Simulation summary

| compound | symmetry | method | result | measured |
|---|---|---|---|---|
| SrCaTi2N4 | P4mm | HSE06 | atomic volume 14 Å^3/atom | - |
| C14H18Br2At2N2 | P-1 | r2SCAN+D4 | atomic volume 12 Å^3/atom | - |
| TiTaO4 | I-4m2 | r2SCAN | density of states N(E) averaged over approximately E_F ± 0.2 eV 0.382 states/eV per atom; spin polarization ratio near the Fermi energy 82.62 %; highest spin moment of any atom 0.677 Bohr magnetons | - |
| ZnFe2O4 | I4_1/amd | MS-B86bl | computed smallest direct gap 0.530 eV | ZnFe2O4 (spinel, Fd-3m): smallest direct gap = 2.3 eV (optical) |